DFT results

bare GaP(110), etch step (*P)2(*PH)GaF → the surface without it + GaF(g) (GaF leaving; once the site has reacted with 1 HF), 1.25 nm² cell; r2SCAN+rVV10 (remark: a structure isn't fully relaxed; it's only for a move to another site; its electronic state is in doubt; the saddle may be that of another motion); Ga-P distance at the transition state (a bond that the reaction breaks, shortest of 3) 2.93 Å; Ga-P distance at the transition state (a bond that the reaction breaks, longest of 3) 5.17 Å; lower bound on the transition state's imaginary frequency 183 cm-1